{"compound": "bare W(110)", "system": "ordered monolayer of the phosphonic acid C12H27O3P (R-PO(OH)2 → RPO3H* + ½ H2, R = dodecyl), 4.04 molecules per nm², 2 per cell", "method": "optB88-vdW on rev-vdW-DF2 geometries", "remark": "this kind of calculation missed its lab check; such changes were mostly too negative; noisy by about 0.05 eV", "change in work function after coating (Δφ) [eV]": -2.84}
{"compound": "bromine adatom on carbon-precovered molybdenum (110) (8.9 × 10¹⁴ C atoms/cm²)", "system": "1.12 nm² of surface per periodic cell", "method": "RPBE//rev-vdW-DF2", "remark": "the same calculation in rev-vdW-DF2 missed its lab check on clean surfaces; the surface itself rearranges; the layer rearranges into a lower form than its reference; the layer has a lower arrangement that the search missed; may include a further rebuilding of the surface", "surface binding energy of the adsorbate, Eb (negative if bound) [eV]": -3.53, "change in adsorbate binding energy from the clean surface (positive = weakened, negative = strengthened) [eV]": -0.08}
{"compound": "amorphous In-Ga-Zn oxide (In:Ga:Zn = 1:1:4)", "system": "O vacancy (charge +1; the missing O was bonded to 2 Ga and 1 Zn; nearest metals Ga at 1.6 Å, Zn at 1.8 Å, Ga at 2.0 Å, Ga at 3.3 Å and Ga at 3.4 Å)", "method": "HSE06 on r²SCAN geometries", "remark": "not checked against measurements; a learned potential made the glass; it may ionize in a larger cell; this form is never the stable one in HSE06", "standard deviation of the full EPR spectrum due to In, Ga and H hyperfine splittings [mT]": 68.8, "second-moment width √M2 of the full In, Ga and H ESR hyperfine envelope omitting the nucleus with the largest share of M2 [mT]": 34.7, "fractional spin participation ratio in a supercell of approximately 160 atoms": 0.051}
{"compound": "RP-phase Sr₅Ti₄O₁₃", "system": "(001) film clamped to the lattice of SrVO3, space group Ccce, the ideal Ruddlesden-Popper cell's axes a ≤ b", "method": "PBEsol", "remark": "not checked against measurements", "unit cell parameter a [Å]": 3.811, "unit cell parameter b [Å]": 3.811, "lattice constant c [Å]": 36.386, "V per formula unit [Å^3]": 264.17, "average bond angle at the anions bridging octahedra [degrees]": 170.7}
{"compound": "KCu₄Se₃", "space_group": "P4/mmm", "system": "r2SCAN lattice parameters and atomic positions", "method": "PBEsol + Boltzmann transport with a constant mean free path", "remark": "the same calculation in r2SCAN missed its lab check; so anisotropic that a polycrystal's value can lie far from the mean", "normal Hall coefficient at 295 K (low field along a, negative for n-type conduction) [×10⁻¹⁰ m³/C]": 12.4, "295 K low-field ordinary Hall coefficient (B along c, electrons negative, holes positive) [×10⁻¹⁰ m³/C]": 5.42, "orientationally averaged weak-field ordinary Hall coefficient at 295 K [×10⁻¹⁰ m³/C]": 10.0}
{"compound": "asymmetric 50.1° grain boundary (2 -3 0)/(-2 8 -7) (Σ39) in fcc Rh", "method": "r²SCAN + Landauer transport", "remark": "this method missed its lab check; a form of nearly equal energy has another resistance", "ASR (area-specific resistance) [fΩ m²]": 0.437, "⟨R⟩ for electrons impinging from the (2 -3 0) grain [%]": 50.8, "⟨R⟩ for electrons impinging from the (-2 8 -7) grain [%]": 49.8, "G/A (Landauer) [×10¹⁵ S/m²]": 1.152}
{"compound": "β-Si₃N₄(0001) surface with 6.0 NH₂ and 6.0 NH groups per nm²", "system": "surface N atom (bonded to 2 Si, and to Hf of the adsorbate; 1.4 Å below the adsorbate-free surface's top heavy atom) beside the adsorbed product of the step N-H* + HfCl4 → N-HfCl3* + HCl, adsorbed at a surface density of 0.67 × 10¹⁴ per cm²", "method": "HSE06 ΔSCF on r²SCAN+rVV10 geometries", "remark": "its lab check passed, but had no case like this; the product may have lower forms", "N 1s BE (vs. E_vac of the adsorbate-free surface, one-point calibration to experiment) [eV]": 399.93, "N 1s CLS relative to the substrate component [eV]": -0.50}
{"compound": "free pair of neutral germanium and barium atoms", "system": "lowest-energy electronic solution found, classical scattering integral over the repulsive part of the pair potential, Ge impact on Ba at rest, energy as E_lab", "method": "scalar-relativistic r²SCAN", "remark": "not checked against measurements", "−(1/N)(dE/dx)_n at E = 153 eV [eV Å²]": 352, "−(1/N)(dE/dx)_n at E = 459 eV [eV Å²]": 648, "−(1/N)(dE/dx)_n at E = 1529 eV [eV Å²]": 1190, "−(1/N)(dE/dx)_n at E = 4587 eV [eV Å²]": 1870}
{"compound": "Al2O3", "system": "recoiling Al atom, corundum structure, bonded to 6 O, 190-atom cell at 0 K, kicked along [1 -0.12 -0.88 -0.05], 38° from pointing at a bonded neighbour, on a line that passes 0.8 Å from the Al atom 2.7 Å ahead, one trajectory after a recoil of 81 eV", "method": "RPBE on r²SCAN geometries", "remark": "not checked against measurements", "stored defect energy after relaxation [eV]": 11.25}
{"compound": "chlorine-terminated Si(001)-2×1 surface", "system": "reaction GeH4(g) + Cl* → H* + GeH3Cl(g) (exchange with a surface group; the two bonds swap partners) at a surface Ge atom next to Ge, cell cross-section 2.36 nm² parallel to the surface", "method": "transition-state theory on r²SCAN+rVV10", "remark": "not checked against measurements", "log₁₀ of the rate of crossing the barrier from the gas, per free site, in s⁻¹, at p = 1 Torr and T = 400 °C": -7.2, "log₁₀ of the rate of crossing the barrier from the gas, per free site, in s⁻¹, at p = 1 Torr and T = 600 °C": -4.9, "log₁₀ of the rate of crossing the barrier from the gas, per free site, in s⁻¹, at p = 1 Torr and T = 800 °C": -3.3, "log₁₀ of the rate of crossing the barrier from the gas, per free site, in s⁻¹, at p = 1 Torr and T = 1000 °C": -2.3}
{"compound": "C-doped GaAs (F-43m, 6.25% of As sites substituted, 1.4×10²¹ cm⁻³)", "system": "periodic charge-neutral doping, pristine r2SCAN lattice constants, SOC not included", "method": "r2SCAN", "remark": "not checked against measurements", "zone-folding-corrected Fermi velocity ratio vF(doped)/vF(undoped band)": 0.96, "spectral weight retained by the unfolded band at EF [%]": 93, "proportion of the band's wavefunction weight on C sites at E = EF [%]": 2.3, "Fermi-surface band character from the original atom on the dopant site, before substitution [%]": 4.5}
{"compound": "gaseous TeH(OMe)⁺", "system": "doublet, cation of: hydrido(methoxo)tellurium", "method": "ωB97X-D3(BJ)", "Te–H distance (center to ligand) [Å]": 1.657, "distance between the tellurium and oxygen atoms [Å]": 1.876, "H-Te-O bond angle [degrees]": 91}
{"compound": "isolated slab of 4 cation layers cleaved from bulk rutile SnO₂ (P42/mnm) along the (110) plane", "system": "2×1 supercell, 2 HCl adsorbed on each surface per 43 Å² cell", "method": "r²SCAN+rVV10", "remark": "not checked against measurements", "average cation–Cl bond length for surface Cl coordinated to 1 cation [Å]": 2.39, "Bader charge averaged over surface Cl atoms with 1 cation–Cl bond [e]": -0.58, "average bond length of 3-fold coordinated surface O [Å]": 2.06, "average net atomic charge (Bader) of surface oxygen with 3 cation neighbors [e]": -1.30, "average M–OH bond length for surface OH coordinated to 2 cations [Å]": 2.11, "average Bader charge of surface OH bonded to 2 cations [e]": -0.63}
{"compound": "Cu (111), bare", "system": "reaction [C3H6Cl2Si]H* + RuO4 → [C3H6Cl2Si]ORuO2(OH)* at a full inhibitor layer of trichloro(propyl)silane (bound by Si(nPr)Cl3 → SiC3H7Cl2* + Cl*; 2.0 per nm²), cell footprint 1.48 nm², gas pressure set to 10 Pa", "method": "transition-state theory on optB88-vdW//r²SCAN+rVV10", "remark": "not checked against measurements; an unconfirmed saddle; with estimated vibrations", "log10 k_fwd (k_fwd in s⁻¹, adsorbed reactant) at 250 °C": 1.0}
{"compound": "gaseous Zr(OH)⁻", "system": "triplet, anion of: hydroxozirconium", "method": "r²SCAN-D4//ωB97X-D3(BJ)", "remark": "the singlet is spin-contaminated, so the true gap is probably about twice this", "ΔE_elec(singlet − triplet) [eV]": 0.14}
{"compound": "pristine C54-TiSi₂(001)", "system": "bis(acetylacetonato)dioxomolybdenum adsorbed, cell footprint 1.57 nm²", "method": "transition-state theory on rev-vdW-DF2//r²SCAN+rVV10", "remark": "not checked against measurements; includes a rearrangement of the surface; the slab has a lower form", "kB T² d ln k_des/dT for molecular desorption at 250 °C [eV]": 4.16, "log10 of the rate coefficient for molecular desorption in s⁻¹ at 150 °C": -27.2, "log10 of the rate coefficient for molecular desorption in s⁻¹ at 250 °C": -17.7, "log10 of the rate coefficient for molecular desorption in s⁻¹ at 350 °C": -11.3, "log10 of the rate coefficient for molecular desorption in s⁻¹ at 450 °C": -6.7}